With r2SCAN+rVV10, we obtain for a neutral Mo-on-Ti antisite in Ti2MoAu (space group P4/mmm) (32-atom cell, from the pure elements) a defect formation energy of 1.02 eV.

With DFT-r2SCAN, we obtain for the (101) surface of tetragonal TlS (space group I4/mcm) (10.2 Å film) an EA of 3.60 eV.

With PET-OMat-S (machine-learned potential), we obtain for a neutral Hf vacancy (V_Hf) (next to 2 S, 2 Se and 2 Te) in monoclinic Hf4SSe6Te (space group Cm, No. 8) (36-atom simulation cell, with respect to the elemental phases) (remark: doubtful: it includes the strain energy of another functional's geometry) a defect formation energy of 5.58 eV.

With r2SCAN+SOC, we obtain for monoclinic WTi2SnS8 (space group C2/m, No. 12) a density of states N(E) averaged over approximately E_F ± 0.4 eV of 0.349 states/eV per atom.